Q: What does GGA-PBEsol give for GaHgSbTe (space group R3m, No. 160)?
A: The bulk modulus is 46 GPa.

Q: What does PET-OMat-S (machine-learned potential) give for Zr3CoRuSn3 (space group P-62c)?
A: The bulk modulus is 114 GPa.

Task: estimate the MACE-MPA-0 (machine-learned potential) result for Sn3Bi6SbAs2 (space group C2/m).
Answer: bulk modulus 46 GPa

Task: estimate the PET-OMat-S (machine-learned potential) result for FeOs3In12 (space group Amm2).
Answer: bulk modulus 87 GPa